First-principles data

Formula & Symmetry & System & Method & Remark & Result \\
\hline
substitutional zinc (Zn_Hf) near the interface in an amorphous HfO$_{2}$-on-InGa$_{3}$Zn$_{2}$O$_{8}$ stack, both layers amorphous & - & 1.3 Å into the amorphous HfO2 from interface 2, at a site bonded to 6 O & HSE06 hybrid DFT & one site in one model; a metastable level; this method missed its lab check & transition level above valence band of amorphous InGa3Zn2O8 (0/-1) 1.22 eV; transition level below conduction band of amorphous InGa3Zn2O8 (0/-1) 1.64 eV; transition level above valence band of amorphous HfO2 (0/-1) 1.14 eV; transition level below conduction band of amorphous HfO2 (0/-1) 4.41 eV \\
bare 4H-SiC(11$\bar{2}$0) & - & C atom (in CH3O; bonded to 3 H and O) of reacted MeOH (split into CH3O (on Si) and H (on C)), coverage 0.93 per nm² & r2SCAN on r2SCAN+rVV10 geometries & other products may be lower & Bader charge of C (ground state) 0.46 e; Bader charge of C (with the core hole, counting its charge) -0.56 e; adsorbate's gain of Bader electrons with the core hole (which overstates the charge transfer) 0.16 \\
ordered Hf$_{0.5}$Zr$_{0.5}$O$_{2}$ & Pc & Ta–Y defect pair ($\mathrm{Ta_{Hf}}$–$\mathrm{Y_{Zr}}$), polar orthorhombic phase, Hf and Zr in alternate (001) planes, charge -1, spin 1/2, about C1 symmetry, nucleus: Y with 7 O at 2.19 to 2.37 Å, part of the defect, 3.71 Å from the atom with the most spin & HSE06 hybrid DFT & hardly checked against measurements for such a metal; the isotropic part lacks core polarization & principal ⁸⁹Y hyperfine value (smallest in size) -0.01 MHz; principal ⁸⁹Y hyperfine value (middle in size) 0.04 MHz; principal ⁸⁹Y hyperfine value (largest in size) -0.26 MHz \\
cubic C & Fd$\bar{3}$m & Mg–H defect pair ($\mathrm{Mg_{C}}$–$\mathrm{H_{i}}$), in its lowest form at each charge & r2SCAN meta-GGA & the spin is unsure & relaxation volume (charge +1, Fermi level at the valence band top) 13.3 Å³; relaxation volume (charge +1, Fermi level at the conduction band bottom) 14.1 Å³; slope of the formation energy with tensile biaxial strain in the (001) plane (charge +1, Fermi level at the valence band top) -668 meV/%; slope of the formation energy with tensile strain under uniaxial stress along [110] (charge +1, Fermi level at the valence band top, minimum over orientations) -358 meV/%; slope of the formation energy with tensile strain under uniaxial stress along [110] (charge +1, Fermi level at the valence band top, maximum over orientations) -301 meV/% \\
Ge monomer on monolayer MoTe$_{2}$ & - & - & rev-vdW-DF2 & the same calculation in r2SCAN+rVV10 missed its lab check on barriers; functionals disagree on its spin & hopping diffusion barrier in the easiest direction 0.090 eV \\
reaction Mo((CH3)3CN)2Cl2* → Mo((CH3)3CN)2Cl* + Cl* on Mo(110) precovered with 5.7 CH3 per nm² & - & 1.75 nm² cell & r2SCAN+rVV10//rev-vdW-DF2 & the same calculation in rev-vdW-DF2 missed its lab check on clean surfaces' barriers; the saddle has no imaginary mode on a rigid slab & energy of the transition state relative to the gas-phase reactant -2.69 eV \\
O interstitial near the amorphous Al$_{2}$O$_{3}$/amorphous InGaZnO$_{4}$ interface & - & 0.5 Å into the amorphous InGaZnO4 from interface 2, bonded to 1 O + 1 Zn at charge +2, bonded to 1 Al + 2 In + 1 Zn at charge -2 & TASK & one site in one model; not converged with the cell's size; the same calculation in HSE06 missed its lab check & effective correlation energy U (charge +1) 1.37 eV \\
reaction EtCpH* → (EtCp)* + H* on Al-terminated NiAl(100) & - & EtCpH: 1-ethylcyclopentadiene & harmonic transition-state theory on r2SCAN+rVV10//rev-vdW-DF2 & the same calculation in rev-vdW-DF2 missed its lab check on barriers & log10 of the forward rate constant in s⁻¹ (200 °C) 4.6; log10 of the forward rate constant in s⁻¹ (300 °C) 6.3; log10 of the forward rate constant in s⁻¹ (400 °C) 7.5; log10 of the backward rate constant in s⁻¹ (300 °C, per site at unit coverages) 1.5; log10 of the reaction probability per collision from the gas (300 °C) 0.0 \\
rutile MgF$_{2}$ & P4$_{2}$/mnm & Ni interstitial ($\mathrm{Ni_{i}}$) & G₀W₀@r2SCAN + r2SCAN relaxation energies & a lower state may be missing; less sure for a partly filled d or f shell; a charge may not be stable; the host's gap may be too narrow; not converged with the cell's size; not checked against measurements & transition level above valence band (-1/-2) 12.08 eV \\
the gas-phase dissociative ionization e⁻ + Cr(C2H4)(CO)5 → Cr(C2H4)(CO)4⁺ + CO + 2 e⁻ & - & - & PBE0-D3(BJ)//ωB97X-D3(BJ) & not checked against measurements; the double hybrid and the other functionals disagree; a ground state's spin is unsure & thermochemical threshold energy at 0 K 8.94 eV \\
V-doped β-Ga$_{2}$O$_{3}$ (C2/m, 8.33% of Ga sites substituted, 3.2×10²¹ cm⁻³) & - & periodic array of neutral dopants, site beside 6 O, at the undoped r2SCAN lattice, no spin-orbit coupling & r2SCAN meta-GGA & not checked against measurements & magnetic moment per dopant 2 μB; magnetic moment on V 1.85 μB; magnetic moment on V's neighbors -0.03 μB \\
tetragonal PbTiO3 & P4mm & interstitial Pd & HSE06 hybrid DFT & a lower state may be missing; a charge may not be stable; this method missed its lab check on levels & emission width at 300 K (hole capture at charge +1) 0.69 eV \\